Computed values

Within DD-RSH-CAM, In replacing Sn (In_Sn) in inverse spinel Zn2SnO4 in P4_122 is found to have a d_min(In–O), q = +1 of 2.07 Å, an off-center distance of the In dopant, charge state +1 of 0.27 Å, a d_min(In–O), q = 0 of 2.08 Å, an off-center distance of the In dopant, charge state 0 of 0.06 Å, a d_min(In–O), q = -1 of 2.09 Å and an off-center distance of the In dopant, charge state -1 of 0.03 Å.